## interstitial oxygen in amorphous indium gallium zinc oxide (In:Ga:Zn = 1:3:6), site where the defect resides as a peroxide in charge state 0, first O coordinated by Zn (1.92, 1.95, 2.24 Å), second O by Zn (1.98, 2.10 Å), Fermi level at the conduction band minimum, relative to ½O₂
DFT-HSE06 results
remark: a learned potential made the glass; not checked against measurements, and a related check on crystals missed; a single hole may be bound too weakly; one site in one model; includes a lasting rearrangement of the glass
formation energy of the defect in the -1 charge state: -0.31 eV

## bare Ru(0001), C atom (bonded to 3 H and N; one of 3 alike) of intact adsorbed AlH3(NMe3), coverage 0.99 per nm²
PBEsol ΔSCF on r2SCAN+rVV10 geometries results
remark: its lab check passed, but had no case like this; the hole is probably overscreened in this small cell; a charge-transfer final state, so the main line may lie higher
binding energy of the C 1s photoemission line (zero at the Fermi level, calibrated using one measured line): 287.39 eV

## amorphous In-Zn oxide (In:Zn = 1:1), In atom (bonded to 5 O; 3.81 Å from the defect) at an O vacancy holding two H (charge 0; as two H on metals; the missing O was bonded to 3 In and 1 Zn; nearest metals Zn at 1.9 Å, In at 2.1 Å, In at 2.2 Å, In at 2.8 Å and In at 3.0 Å)
DFT-r2SCAN results
remark: such values missed their lab check, which had only other elements; a learned potential made the glass
QCC C_Q for In-115: -194 MHz
quadrupole asymmetry parameter η: 0.89

## the aqueous cleavage of the Ge-O bond of Ge(OH)-OGeOH (a cluster model of GeO) by HCl, 3 further explicit waters, etchant at 1 mol/L, its parts already together, associative path
ωB97M-V/C-PCM//B3LYP-D4 results
remark: this method missed its lab check
ΔG of the first intermediate (adduct) vs. separated reactants at 25 °C: -31.0 kJ/mol
ΔG(separated reactants → TS2) at 25 °C (H transfer): -12.6 kJ/mol
G_rel of intermediate 2 (adduct, 25 °C, reference: reactants at infinite separation): -18.9 kJ/mol
relative Gibbs energy of the third transition state (hydrogen transfer, 25 °C, separated reactants = 0): -6.6 kJ/mol
Gibbs energy ΔG at 25 °C of the third intermediate (an adduct) referenced to infinitely separated reactants: -24.9 kJ/mol
Gibbs energy of the fourth transition state relative to the separated reactants (Ge-Cl forms and Ge-O breaks, 25 °C): -16.3 kJ/mol